Computed values

monoclinic Au2O3Se3S in C2/m | r2SCAN+rVV10 | cell volume per atom: 19.0 A^3/atom
tetragonal V-Ag-Al compound V2AgAl in P4/nmm | r2SCAN | magnetic moment: 0.06 μB/atom